Calculated properties

r2SCAN gives Rh2SnY3 (P4/mmm) a nearest neighbours (Y–Rh) of 2.94 Å and a nearest neighbours (Y–Sn) of 3.32 Å.

r²SCAN+rVV10 predicts that La8AsTe4S3 (R-3m) has a nearest neighbours (La–S) of 2.95 Å, a nearest neighbours (La–As) of 2.98 Å and a nearest neighbours (La–Te) of 3.24 Å.

r²SCAN+U predicts that Ba2CuH6O6 (P2_1/c) has a nearest neighbours (O–H) of 0.97 Å, a nearest neighbours (Cu–O) of 1.96 Å and a nearest neighbours (Ba–O) of 2.66 Å.

r2SCAN gives Ga4In2Zn3 (Fmmm) a nearest neighbours (Zn–Zn) of 2.42 Å, a nearest neighbours (Ga–Ga) of 2.67 Å and a nearest neighbours (Zn–In) of 2.89 Å.

r2SCAN gives Ga3RuSn2Y3 (P-62m) a nearest neighbours (Ru–Ga) of 2.68 Å, a nearest neighbours (Y–Ru) of 2.82 Å and a nearest neighbours (Ga–Sn) of 2.93 Å.

r2SCAN predicts that Mo3V13 (Amm2) has a nearest neighbours (V–Mo) of 2.54 Å and a nearest neighbours (V–V) of 2.55 Å.

r2SCAN gives CsAuF4 (Immm) a nearest neighbours (Au–F) of 1.93 Å and a nearest neighbours (Cs–F) of 2.96 Å.

r2SCAN predicts that FeRbS4U2 (Cmcm) has a nearest neighbours (Fe–S) of 2.32 Å, a nearest neighbours (U–S) of 2.76 Å and a nearest neighbours (Rb–S) of 3.20 Å.

r²SCAN+rVV10 gives C11H12N4O (C2/c) a nearest neighbours (H–N) of 1.01 Å, a nearest neighbours (C–H) of 1.08 Å, a nearest neighbours (C–O) of 1.26 Å, a nearest neighbours (C–N) of 1.33 Å and a nearest neighbours (C–C) of 1.38 Å.

r2SCAN predicts that La2Pt8Sb (Amm2) has a nearest neighbours (Pt–Sb) of 2.45 Å, a nearest neighbours (Pt–Pt) of 2.67 Å and a nearest neighbours (La–Pt) of 3.02 Å.

r²SCAN+rVV10 predicts that AlCl6InPb (P312) has a nearest neighbours (Al–Cl) of 2.34 Å, a nearest neighbours (Pb–Cl) of 2.88 Å and a nearest neighbours (In–Cl) of 3.14 Å.

r2SCAN predicts that CrFe2 (P-3m1) has a nearest neighbours (Cr–Cr) of 2.43 Å and a nearest neighbours (Fe–Fe) of 2.43 Å.

r2SCAN gives HfZrCTe (P-6m2) a nearest neighbours (Hf–C) of 2.32 Å, a nearest neighbours (Zr–C) of 2.38 Å, a nearest neighbours (Hf–Te) of 2.95 Å and a nearest neighbours (Zr–Te) of 2.97 Å.

r²SCAN+rVV10 gives ordered LaI1.5Cl1.5 (P-6) a nearest neighbours (La–Cl) of 2.96 Å and a nearest neighbours (La–I) of 3.30 Å.

r2SCAN predicts that Pd4Sc3Si4 (Immm) has a nearest neighbours (Pd–Si) of 2.41 Å and a nearest neighbours (Sc–Si) of 2.83 Å.

r2SCAN gives Ag2Mg3Sc4 (C2/m) a nearest neighbours (Mg–Ag) of 2.81 Å and a nearest neighbours (Sc–Ag) of 2.97 Å.

r2SCAN gives CaGeS2 (Pmc2_1) a nearest neighbours (Ge–S) of 2.30 Å and a nearest neighbours (Ca–S) of 2.85 Å.

r2SCAN gives Ge2La3Si2 (C2/m) a nearest neighbours (Ge–Si) of 2.41 Å, a nearest neighbours (La–Ge) of 3.09 Å and a nearest neighbours (La–Si) of 3.13 Å.

r2SCAN gives CoCuGa2Hf2Ir2 (P-4m2) a nearest neighbours (Co–Ga) of 2.69 Å, a nearest neighbours (Hf–Co) of 2.69 Å, a nearest neighbours (Hf–Ir) of 2.69 Å, a nearest neighbours (Ir–Ga) of 2.69 Å and a nearest neighbours (Hf–Cu) of 2.70 Å.

r²SCAN+rVV10 gives CsNdS4 (P4/nbm) a nearest neighbours (S–S) of 2.10 Å, a nearest neighbours (Nd–S) of 2.94 Å and a nearest neighbours (Cs–S) of 3.58 Å.

r²SCAN+rVV10 gives PoRb (Pbam) a nearest neighbours (Po–Po) of 3.06 Å and a nearest neighbours (Rb–Rb) of 3.56 Å.

r²SCAN+rVV10 predicts that InSSeY (P-6m2) has a nearest neighbours (Y–S) of 2.75 Å, a nearest neighbours (Y–Se) of 2.85 Å, a nearest neighbours (In–S) of 3.20 Å and a nearest neighbours (In–Se) of 3.24 Å.

r²SCAN+rVV10 gives CdAsBr (P21/m) a nearest neighbours (As–As) of 2.49 Å, a nearest neighbours (Cd–As) of 2.59 Å and a nearest neighbours (Cd–Br) of 2.64 Å.

r²SCAN+rVV10 gives AuBiK2 (Cmcm) a nearest neighbours (Au–Bi) of 2.74 Å and a nearest neighbours (K–Au) of 3.51 Å.